Simulation summary

crystal & symmetry & functional & bulk modulus B [GPa] \\
\hline
NiIn$_{4}$ & Pm-3m & DFT (PBEsol) & 60 \\
Ge7C & Amm2 & DFT (PBEsol) & 78 \\